First-principles data

InAlSb2 (indium aluminum antimonide) (#160), (11-20) surface, 4.5 Å film by DFT-PBEsol → E_surf 0.4 J m-2